{"formula": "AgCuNa4As2", "sg": "#51", "xc": "HSE06", "calculated minimum direct energy gap [eV]": 1.26}
{"formula": "MoMgBa2N4", "sg": "#4", "xc": "an independent-particle absorption spectrum (r²SCAN, shifted to HSE06's gap)", "refractive-index anisotropy at 589 nm": 0.048, "589 nm refractive index": 2.45, "calculated absorption onset relative to the band gap [eV]": 0.07}
{"formula": "RhSb", "sg": "#62", "xc": "r²SCAN+rVV10", "D_calc [g/cm3]": 10.13, "energy relative to the most stable decomposition products [meV per atom]": -76, "cohesive energy Ec [eV atom⁻¹]": 4.84, "total DOS at the Fermi energy [per eV per atom]": 0.36, "measured": "density 10.27 g/cm³ (MnP type, bracketed value, consistent with X-ray cell)"}
{"formula": "Al2Pd2Sr", "sg": "#139", "xc": "r²SCAN", "frequency of the lowest-lying optic mode at the zone centre [cm^-1]": 70, "frequency of the highest optical mode at q = 0 neglecting LO–TO splitting [cm^-1]": 288}
{"formula": "Ga2In2Sr", "sg": "#139", "xc": "linear response in PBEsol", "electron-phonon mass enhancement parameter λ": 0.35}
{"formula": "AlY2Si3", "sg": "#191", "xc": "linear response in r²SCAN", "r2SCAN electron-phonon coupling strength": 0.69}
{"formula": "double perovskite MoCaBa2O6", "xc": "an independent-particle absorption spectrum (r²SCAN+rVV10, shifted to HSE06's gap)", "refractive-index anisotropy at 589 nm": 0.000, "589 nm refractive index": 2.23, "calculated absorption onset relative to the band gap [eV]": 0.41}
{"formula": "TaBiSr2O6", "sg": "#2", "xc": "HSE06", "V/N [Å³/atom]": 14.8}
{"formula": "AlAc2LuO6", "sg": "#225", "xc": "r²SCAN", "heat of formation [eV atom⁻¹]": -3.62}
{"formula": "Bi5Hg2Li3Na2", "sg": "#107", "xc": "r²SCAN+rVV10, from the optical spectrum", "Drude plasma energy ħω_p [eV]": 6.62}
{"formula": "half-Heusler NaMgP", "sg": "F-43m", "xc": "r²SCAN+rVV10", "D_calc [g/cm3]": 2.07, "energy relative to the most stable decomposition products [meV per atom]": 91, "cohesive energy Ec [eV atom⁻¹]": 2.83}
{"formula": "Cs2LiTlF6", "sg": "Fm-3m", "xc": "PBEsol", "heat of formation [eV atom⁻¹]": -2.47}
{"formula": "VHoO4", "sg": "#141", "xc": "r²SCAN", "heat of formation [eV atom⁻¹]": -3.32}
{"formula": "Ni2SrGe2", "sg": "#139", "xc": "r²SCAN", "mean imaginary relative permittivity ε″ due to interband transitions in the 800–2500 nm range": 14.7, "volume-normalized absorption cross-section of a small spherical particle in water, averaged over λ = 700–1350 nm [μm² per μm³]": 10.9, "volume-normalized absorption cross-section of a small spherical particle in water, averaged over λ = 400–700 nm [μm² per μm³]": 21.8}
{"formula": "Tl2GeF6", "sg": "#164", "xc": "r²SCAN+rVV10", "D_calc [g/cm3]": 7.18, "energy relative to the most stable decomposition products [meV per atom]": -62, "cohesive energy Ec [eV atom⁻¹]": 4.06}
{"formula": "Ru3ScC", "sg": "#221", "xc": "r²SCAN", "heat of formation [eV atom⁻¹]": -0.30}